DFT results

Compound	Method	Eckart tunneling correction factor for the highest transition state at 100 °C	Eckart tunneling correction factor for the highest transition state at 200 °C	Eckart tunneling correction factor for the highest transition state at 300 °C	Eckart tunneling correction factor for the highest transition state at 400 °C
bimolecular gas-phase exchange SiH₂I₂ + SnCl₄ → SiHClI₂ + SnHCl₃	ωB97M-V//ωB97X-D3(BJ)	1	1	1	1
reaction of Si(CH₃)(OCH₃)₃ with CH₃OH to form Si(OCH₃)₄ and CH₄ in the gas phase	ωB97M-V//ωB97X-D3(BJ)	3.4	2	1.6	1.4
gas-phase protolysis Ru(CH3)Cp(CO)2 + HBr → RuCpBr(CO)2 + CH4	ωB97M-V//ωB97X-D3(BJ)	2.9	1.9	1.5	1.3
bimolecular gas-phase exchange TaH(CH₃O)₄ + SiH₄ → TaH₂(CH₃O)₃ + SiH₃OCH₃	ωB97M-V//ωB97X-D3(BJ)	1	1	1	1
oxidative addition IrCl₃(g) + HI(g) → IrHCl₃I(g)	ωB97M-V//ωB97X-D3(BJ)	1	1	1	1
reaction of TiCl₄ with PH₃ to form Ti(PH₂)Cl₃ and HCl in the gas phase	ωB97M-V//ωB97X-D3(BJ)	1.7	1.4	1.2	1.2
vapor-phase GeH₂ insertion into a bond of SiH₃N(CH₃)₂ producing CH₃N(CH₃)SiH₂GeH₃	ωB97M-V//ωB97X-D3(BJ)	1	1	1	1
the gas-phase ligand exchange SiH2(CH3)(N(CH3)2) + AlH3 → SiH3N(CH3)2 + AlH2(CH3)	ωB97M-V//ωB97X-D3(BJ)	1	1	1	1
Ti(CH₃)Cl₃ + SiH₃ → Ti(CH₃)Cl₂ + SiH₃Cl (abstraction, gas phase)	ωB97M-V//ωB97X-D3(BJ)	1	1	1	1
reaction of BI₂CH₃ with HI to form BI₃ and CH₄ in the gas phase	ωB97M-V//ωB97X-D3(BJ)	1.7	1.4	1.2	1.2